Calculated properties

Calculations on IrSr₂NaO₆ [P2₁/c] with r²SCAN yield a formation energy of -1.95 eV/atom.

Calculations on HgErRbTe₃ [Cmcm] with r²SCAN yield a formation energy of -1.15 eV/atom.

With r²SCAN, we obtain for FeAsSe [P2₁/c] a formation energy of -0.20 eV/atom.

Calculations on Cu₂SrO₂ [I4₁/amd] with r2SCAN+U yield a formation energy of -1.61 eV/atom.